DFT results

RPBE run on H at a Σ = 5 (001) twist boundary in bcc Mo, one solute atom per 0.99 nm² (remark: the same calculation in r2SCAN missed its lab check) finished: segregation energy from an interstitial site in bulk Mo (negative if bound) (most stable site) = -0.87 eV